First-principles data

zinc metatitanate (ZnTiO3) (Cmc21), (010) surface, 6.8 Å thick layer by r2SCAN+rVV10 => ionization potential 6.67 eV